First-principles data

SnTaSe₄ (space group P2/m), isolated sheet, layer number N = 1 | DFT-LDA | work function 5.56 eV
(11-20) AlGaP₂ surface (space group R3m), film 3.9 angstroms in thickness | DFT (PBE) | E_vac − E_CBM 3.61 eV
(11-20) In₂NAs surface (space group P3m1), film 7.7 angstroms in thickness | PBE+D3 | E_vac − E_CBM 4.50 eV
Mn₂P₂S₃Te₃ (space group Cm), isolated sheet, layer number N = 1 | rev-vdW-DF2 | average nearest-neighbour interatomic distance 2.316 Å | thickness t measured between outermost atomic centres 3.335 Å | length of lattice vector a 6.383 Å